Calculated properties

At the revTPSS level, A15 V3Pd in Pm-3n shows a density of states within about 0.4 eV of the Fermi level of 1.349 states/eV per atom.
According to BLYP, intermetallic Ti4In in Immm has a density of states within about 0.4 eV of the Fermi level of 1.359 states/eV per atom.
At the HSE06 level, PdAu in R-3m (4 + 4 superlattice) shows a density of states within about 0.4 eV of the Fermi level of 0.487 states/eV per atom.
At the PBEsol level, LaWFe in Imma shows a density of states within about 0.4 eV of the Fermi level of 1.156 states/eV per atom.
According to HSE06, the iron copper bismuth telluride Fe3CuBi4Te4 in Pm (remark: not the ground state) has a density of states within about 0.4 eV of the Fermi level of 0.166 states/eV per atom, a spin polarisation near the Fermi level of -51.90 % and a largest spin moment on one atom of 3.251 μB.
At the PBEsol level, Sr2Pt4SnGeSi2 in P21/m (2 + 2 superlattice) (remark: doubtful: the cells may differ in a second way, such as a distortion that only some of them made, so their differences needn't come from the stated change) shows a density of states within about 0.4 eV of the Fermi level of 0.432 states/eV per atom.
At the optB86b-vdW+SOC level, intermetallic FeNi2W in P4/mmm shows a density of states within about 0.4 eV of the Fermi level of 0.772 states/eV per atom.
At the r2SCAN+rVV10 level, intermetallic ScRuGa in Imma shows a density of states within about 0.4 eV of the Fermi level of 0.693 states/eV per atom.